Simulation summary

* gaseous Zr(SiMe3)Cl3, name: trichloro(trimethylsilyl)zirconium: ωB97X-D3(BJ) Zr-Si distance 2.670 Å, Zr-Cl distance (center to ligand) 2.326 Å, Cl-Zr-Cl angle 117 degrees, Cl-Zr-Si angle 100 degrees
* the product complex of the gas-phase reaction Zr(N(CH3)2)4 + cyclo[NHSiH2NHSiH2] → Zr(cyclo[NSiH2NHSiH2])(N(CH3)2)3 + HN(CH3)2, singlet; second reactant: a molecular model of a silazane ring of two Si; surface modeled: silicon nitride: ωB97X-D3(BJ) Zr-Si distance (additional bond between the two reactants) 2.97 Å, Zr-Si Mayer bond order (additional bond between the two reactants) 0.16, N-Si distance (additional bond between the two reactants) 2.10 Å, N-Si Mayer bond order (additional bond between the two reactants) 0.47, total Hirshfeld charge on the first reactant's atoms 0.41 e
* reaction of ZrCl<sub>4</sub> with SiH<sub>2</sub>Cl<sub>2</sub> to form Zr(SiHCl<sub>2</sub>)Cl<sub>3</sub> and HCl in the gas phase: ωB97X-D3(BJ) Zr-Si distance (new bond in the first product) 2.64 Å, Zr-Si Mayer bond order (new bond in the first product) 0.79, Hirshfeld charge on the Zr in the first product 0.49 e, H-Cl distance (new bond in the second product) 1.28 Å, H-Cl Mayer bond order (new bond in the second product) 0.99
* gaseous Zr(SiCl3)Cl3: PBE0-D3(BJ) Zr-Si distance (centre to ligand) 2.727 Å, Zr-Cl distance (centre to ligand) 2.308 Å, intrinsic atomic orbital charge on the central Zr 1.14 e, Bader charge on the central Zr 2.19 e
* gaseous Zr(SiH3)4, name: tetrakis(silyl)zirconium: ωB97X-D3(BJ) Zr-Si distance (center to ligand) 2.712 Å, smallest Si-Zr-Si angle 109 degrees, largest Si-Zr-Si angle 110 degrees